Computed values

Crystal  Method  Result
rhombohedral copper aluminum oxide (01-12) on rhombohedral copper indium oxide (11-20)  r2SCAN+rVV10  ideal work of separation (W_sep) 1.02 J m-2; shortest distance across the interface 1.85 Å; interface dipole (ID) 0.730 eV
hexagonal lanthanum(0001) on orthorhombic indium(I) bromide (010)  r2SCAN+rVV10  shortest distance across the interface 3.01 Å; interface dipole (ID) -0.401 eV
trigonal magnesium antimonide (10-11) on orthorhombic ruthenium diarsenide (101)  r2SCAN+rVV10  ideal work of separation (W_sep) 1.22 J m-2; shortest distance across the interface 2.66 Å; interface dipole (ID) -1.36 eV
Im-3m Na(110) on Fd-3m HfW2(111)  r2SCAN+rVV10  ideal work of separation (W_sep) 1.67 J m-2; shortest distance across the interface 3.00 Å; work function difference (Na minus HfW2) -2.21 eV